Computed values

## self-trapped holes (a peroxide at charge +2) in amorphous In-Ga-Zn oxide (In:Ga:Zn = 2:3:1), on atoms within a few Å of an O site at the top of the valence band, originally bonded to Ga at 1.86 Å, Zn at 1.88 Å, In at 2.06 Å
HISS results
remark: a learned potential made the glass; not checked against measurements, and a related check on crystals missed; a single hole may be bound too weakly; one site in one model; a lower form of another sort isn't counted
donor ionization energy (+1/0): 2.57 eV
(+1/0) defect level above the top of the valence band: 0.99 eV

## abstraction RuOF4(g) + SiCl3(g) → RuOF3(g) + SiCl3F(g)
PW6B95-D3(BJ)//ωB97X-D3(BJ) results
remark: the same calculation in ωB97M-V missed its lab check on transition metals' reaction enthalpies
heat of reaction ΔH at 298 K: -355.8 kJ/mol

## amorphous Ta2O5 with 4.7×10¹⁴ OH/cm², reaction C3H9OSi* + H2O → C3H10OSi + OH* at a full inhibitor layer of (dimethylamino)trimethylsilane (bound by SiMe3(NMe2) + H* → SiC3H9* + C2H7N; 3.9 per nm²), 1.27 nm² cell, gas at 10 Pa
transition-state theory on optB88-vdW//r2SCAN+rVV10 results
remark: r2SCAN+rVV10 missed its lab check on layers' densities and losses; one patch of a glass that a learned potential made; the loss may only thin the layer; the slab has a lower form
log10 of the net turnover frequency in s⁻¹ at 150 °C, neglecting competing reactions: -0.6
log10 of the net turnover frequency in s⁻¹ at 250 °C, neglecting competing reactions: 0.3
log10 of the net turnover frequency in s⁻¹ at 350 °C, neglecting competing reactions: 0.5
log10 of the net turnover frequency in s⁻¹ at 450 °C, neglecting competing reactions: 0.7

## Ga2O3 (space group R-3c), slip by 1/3[20-2-1] on (01-12), between atomic planes 1.43 Å apart
HSE06 on r2SCAN geometries results
remark: not checked against measurements; the true top may lie between two points
γus (normal and lateral relaxation): 4223 mJ/m²

## a free-standing (011) film of 8 cation layers cut from polar orthorhombic (Pca21) ZrO2, polar axis c, in-plane lattice relaxed, with areas as cut, with 1 × (OH⁻ added on the positive face and H⁺ added on the negative face) per 38 Å² cell
HSE06 on r2SCAN+rVV10 geometries results
remark: not checked against measurements; sensitive to the arrangement of H; the k-mesh can miss a band edge
electron affinity of the P+ face measured from the bulk EC: 2.46 eV
EA (bulk band edge, negative polar face): 1.46 eV

## breaking of the Si-Ge bond in a cluster model of SiGe, SiH3-GeH3, on reaction with OH⁻ in the aqueous phase, 3 further explicit waters, etchant at 1 mol/L, associative path
ωB97M-V/C-PCM//B3LYP-D4 results
remark: this method missed its lab check
reactant-complex free energy at 25 °C, referenced to the free reactants: 39.7 kJ/mol
ΔG_TS1 relative to the sum of the isolated reactants (Si–O bond making, T = 25 °C): 45.9 kJ/mol
relative free energy ΔG of the adduct IM1 at 25 °C (separated reactants taken as zero): 8.1 kJ/mol
Gibbs free energy of the second intermediate (bond cleaved, new group on the central atom) relative to the separated reactants at 25 °C: -4.2 kJ/mol
ΔG(TS3, H transfer) vs. separated reactants at 25 °C: 2.1 kJ/mol
product-complex free energy at 25 °C, referenced to the free reactants: -64.7 kJ/mol

## pristine W(110), reaction Hf(NMe2)4 → C8H23HfN4* + H* (by C-H scission; Hf(NMe2)4 = tetrakis(dimethylamido)hafnium) at a full inhibitor layer of chlorotrimethylsilane (bound by SiMe3Cl → SiC3H9* + Cl*; 2.0 per nm²), less one molecule per cell,, 1.48 nm² cell
optB88-vdW//r2SCAN+rVV10 results
remark: not checked against measurements; the inhibitors move aside, over an unknown barrier
E(adsorbed products) − E(separated reactants): -2.33 eV

## interstitial W inside the layer in free-standing monolayer 2H-WS2
HSE06 results
remark: a further charge may be stable
charge state with the lowest formation energy at midgap EF: 0.00 e
q_max (stable charge states): 1 e
smallest stable q (signed): 0.00 e

## chlorine transfer from CH3Cl* to the Sc/Si-terminated ScSi(010) surface (c < a < b axis convention) to give CH3* and Cl*
harmonic transition-state theory on RPBE//rev-vdW-DF2 results
reactive sticking coefficient at 300 °C (log10): -3.2

## V_O+H complex in a-InZnO with In:Zn = 1:2, Fermi level at the conduction band minimum, against ½O2 and ½H2
HISS results
remark: a learned potential made the glass; not checked against measurements; some of its traps are shallow in r2SCAN, and may ionise in a larger cell
site-to-site variation (standard deviation) of ΔHf for the defect with charge -1: 0.55 eV

## bare Cu(111) surface, surface Cu atom (bonded to H and 9 Cu, and to Ge of the adsorbate; 0.1 Å above the adsorbate-free surface's top heavy atom; one of 2 alike) beside reacted Ge2H6 (split into Ge2H5 (on Cu) and H (on Cu)), coverage 1.14 per nm²
r2SCAN+rVV10 results
remark: other products may be lower
length of the Cu–H bond: 1.75 angstrom
shortest Cu–Cu bond length: 2.48 angstrom
maximum bond distance r_max(Cu–Cu): 2.66 angstrom
copper–germanium bond distance to the adsorbate: 2.46 angstrom

## zincite (zinc oxide), substitutional In on the Zn site
r²SCAN results
Bader charge on In for defect charge state q = +1: 1.84 e